{"compound": "tetragonal UCdPN", "space_group": "P4/nmm, #129", "method": "r²SCAN", "remark": "the magnetic order is undecided", "total magnetic moment per atom [Bohr magnetons per atom]": 0.50}
{"compound": "triclinic Ag2NiTeO5", "space_group": "P-1, #2", "method": "r2SCAN+U", "remark": "the magnetic order is undecided", "total magnetic moment per atom [Bohr magnetons per atom]": 0.00}
{"compound": "monoclinic PbSnGeTe3", "space_group": "Cm, #8", "method": "r2SCAN+rVV10", "total magnetic moment per atom [Bohr magnetons per atom]": 0.00}
{"compound": "hexagonal Zr3C2Cl2", "space_group": "P6_3/mmc, #194", "method": "r²SCAN", "total magnetic moment per atom [Bohr magnetons per atom]": 0.00}
{"compound": "orthorhombic LuSc2TcC4", "space_group": "Immm, #71", "method": "r²SCAN", "total magnetic moment per atom [Bohr magnetons per atom]": 0.00}
{"compound": "CoBe6", "space_group": "R-3", "method": "LDA", "total magnetic moment per atom [Bohr magnetons per atom]": 0.00}
{"compound": "Cd2AsI", "space_group": "I-42d", "method": "HSE06+D3", "total magnetic moment per atom [Bohr magnetons per atom]": 0.00}
{"compound": "monoclinic ordered In0.1Ga0.4Al0.5Sb0.8As0.2", "space_group": "P2, #3", "method": "r2SCANh", "total magnetic moment per atom [Bohr magnetons per atom]": 0.00}
{"compound": "cubic YAlF6", "space_group": "Fm-3m, #225", "method": "r²SCAN", "total magnetic moment per atom [Bohr magnetons per atom]": 0.00}
{"compound": "trigonal LaGaN2", "space_group": "P3_121, #152", "method": "r²SCAN", "total magnetic moment per atom [Bohr magnetons per atom]": 0.00}
{"compound": "Mg3MoO2N2", "space_group": "P63/mmc", "method": "r²SCAN", "total magnetic moment per atom [Bohr magnetons per atom]": 0.00}
{"compound": "rhombohedral ordered Mg0.5Zn0.5TiO3", "space_group": "R3, #146", "method": "HSE06", "total magnetic moment per atom [Bohr magnetons per atom]": 0.00}
{"compound": "tetragonal K2CuNpO6", "space_group": "I4/m, #87", "method": "r2SCAN+U", "total magnetic moment per atom [Bohr magnetons per atom]": 0.00}
{"compound": "orthorhombic Cs2GeI2Cl2", "space_group": "Cmcm, #63", "method": "r2SCAN+rVV10", "total magnetic moment per atom [Bohr magnetons per atom]": 0.00}
{"compound": "monoclinic Na2Ni5CoO12", "space_group": "P2/m, #10", "method": "r2SCAN+U", "remark": "the magnetic order is undecided", "total magnetic moment per atom [Bohr magnetons per atom]": 0.05}
{"compound": "orthorhombic LiAl4", "space_group": "Cmmm, #65", "method": "r²SCAN", "total magnetic moment per atom [Bohr magnetons per atom]": 0.00}